DFT results

Ir1 La2 (P-3m1, No. 164), (10-10) surface, 10.9 Å film
functional: r2SCAN+SOC
vacuum work function: 2.52 eV

Ge1 Y1 Zr1 (P4/nmm, No. 129), (100) surface, 4.1 Å film
functional: DFT-HSE06
vacuum work function: 3.11 eV

Ag1 O8 Pd4 (C2/m, No. 12), (110) surface, 10.4 Å film
functional: r2SCAN+rVV10
vacuum work function: 6.60 eV

Mg2La3Ag (P4/mmm), (101) surface, 11.0 Å film
functional: HSEsol
vacuum work function: 2.86 eV

Au1 Ge1 La1, (11-20)-oriented slab, about 9 Å thick (on the ordered crystal's own axes)
functional: HISS
vacuum work function: 3.64 eV

RhPdAs, (10-10) film, about 11 Å thick (on the ordered crystal's own axes), with Ni for the outermost Pd
functional: DFT-PBEsol
vacuum work function: 4.79 eV

NiCu (R-3m), (10-11) surface, 8.5 Å film
functional: EV93
vacuum work function: 4.13 eV

Hf1 S2 Se2 V1, neutral vacant hafnium site (Va_Hf) in a sheet, 36-atom cell
functional: DFT-PBEsol
remark: doubtful
vacuum work function: 5.67 eV

Ag2 Al2 Cu1 (R3m, No. 160), (11-20) surface, 5.7 Å film
functional: DFT-r2SCAN
vacuum work function: 4.26 eV

Al1 Ge2 Pt7 (I4/mmm, No. 139), (100) surface, 4.0 Å film
functional: r2SCAN+D3(BJ)-ATM
vacuum work function: 5.06 eV

La6Co2Ni (P-31m), (11-20) surface, 10.3 Å film
functional: DFT-PBEsol
vacuum work function: 2.67 eV

Al3 Co2 (R-3m, No. 166), (10-11) surface, 7.1 Å film
functional: DFT-HSE06
vacuum work function: 4.16 eV

Cr1 N3 U2 (Immm, No. 71), (010) surface, 3.7 Å film
functional: DFT-PBEsol
vacuum work function: 2.76 eV

Au4 Pd3 Y1 (I4/mmm, No. 139), (100) surface, 8.1 Å film
functional: DFT-r2SCAN
vacuum work function: 4.54 eV

Ta4GaB (P4/mcc), (101) surface, 9.6 Å film
functional: DFT-HSE06
vacuum work function: 3.79 eV

TaMn2Ge (Fm-3m), (110) surface, 8.3 Å film
functional: DFT-PBEsol
vacuum work function: 4.55 eV

Sb5 Se1 Y6 (C2/m, No. 12), (010) surface, 12.8 Å film
functional: DFT-PBEsol
vacuum work function: 3.98 eV

P1 Se1 Y1 Zr1 (R3m, No. 160), (11-20) surface, 3.8 Å film
functional: DFT (LDA)
vacuum work function: 4.17 eV

C1 Ta1 Ti1 Zn1 (R3m, No. 160), (11-20) surface, 9.2 Å film
functional: DFT-HSE06
vacuum work function: 3.17 eV

Au3 Pt1 (I4/mmm, No. 139), (100) surface, 4.1 Å film
functional: DFT-PBEsol
vacuum work function: 5.59 eV

Si10 Ta2 W3 (C2/m, No. 12), (001) surface, 10.2 Å film
functional: DFT (LDA)
vacuum work function: 4.37 eV

As1 Mn2, (110)-oriented slab, about 8 Å thick, with Co for the outermost Mn
functional: DFT-PBEsol
remark: doubtful
vacuum work function: 4.84 eV

Ru2 V3 W1 (Cmmm, No. 65), (010) surface, 6.4 Å film
functional: DFT-r2SCAN
vacuum work function: 4.84 eV

Sr2CaMg3, (110) film, about 9 Å thick (on the ordered crystal's own axes), with Y for the outermost Ca
functional: HISS+SOC
vacuum work function: 3.12 eV

Co1 Mn2 O6, technetium substituting for manganese (TcMn) in a sheet, 1 in 8
functional: r2SCAN+rVV10
vacuum work function: 7.67 eV

Al3 Ca3 Sn2 Zn1 (P-62m, No. 189), (10-10) surface, 18.8 Å film
functional: r2SCAN+SOC
vacuum work function: 3.15 eV

Rb1 Se2 Ti1 (C2/c, No. 15), (001) surface, 5.5 Å film
functional: GAM
vacuum work function: 3.97 eV

Ni2 Pd1 Zn3, (110)-oriented slab, about 8 Å thick, with Cu for the outermost Ni
functional: DFT (LDA)
vacuum work function: 4.75 eV

Au4 Pt1 (I4/m, No. 87), (101) surface, 6.9 Å film
functional: BEEF-vdW
vacuum work function: 5.43 eV

As2 K1 Rh2 (I4/mmm, No. 139), (101) surface, 11.4 Å film
functional: DFT-PBEsol
vacuum work function: 4.24 eV

MgYAu4Zn2 (R-3m), (11-20) surface, 4.5 Å film
functional: DFT-r2SCAN
vacuum work function: 4.07 eV

MoAl (Fd-3m), (001) surface, 4.6 Å film
functional: DFT-HSE06
vacuum work function: 3.90 eV